{"formula": "CaIrO3-type MgGeO3", "case": "(001) in-plane biaxial strain of -1%", "xc": "r2SCAN", "hole effective mass (harmonic mean over directions) [m_0]": 1.689, "E_strain [meV/atom]": 2.939, "mean in-plane stress (negative in compression) [GPa]": -4.733}
{"formula": "C6H4N2O", "sg": "P21/c, no. 14", "case": "under 2 GPa", "xc": "rVV10", "remark": "doubtful", "hole effective mass (harmonic mean over directions) [m_0]": 3.985}
{"formula": "Cs2CdSbH", "sg": "P21/m, no. 11", "xc": "LDA", "remark": "doubtful", "hole effective mass (harmonic mean over directions) [m_0]": 2.376}
{"formula": "AlGeP", "sg": "P3m1, no. 156", "xc": "PBEsol", "hole effective mass (harmonic mean over directions) [m_0]": 0.160, "Voigt–Reuss–Hill shear modulus [GPa]": 46.90, "modulus of elasticity (Hill average) [GPa]": 117.6, "c11 [GPa]": 151.6, "c12 [GPa]": 48.80}
{"formula": "Zn2HgS2Te", "sg": "I-4m2, no. 119", "case": "under 1.5 GPa", "xc": "r2SCAN", "hole effective mass (harmonic mean over directions) [m_0]": 0.222}
{"formula": "CSe2", "sg": "R-3c, no. 167", "xc": "r²SCAN+D3(BJ)", "hole effective mass (harmonic mean over directions) [m_0]": 1.589}
{"formula": "eriochalcite (H4CuO2Cl2)", "case": "under 7.5 GPa", "xc": "TASK", "hole effective mass (harmonic mean over directions) [m_0]": 2.720, "highest spin moment of any atom [μB]": 0.662}
{"formula": "Pb2Hg2ZnTe5", "sg": "I-4m2, no. 119", "case": "using the Cd2Hg2ZnTe5 cell parameters", "xc": "mTASK", "remark": "doubtful", "hole effective mass (harmonic mean over directions) [m_0]": 1.478}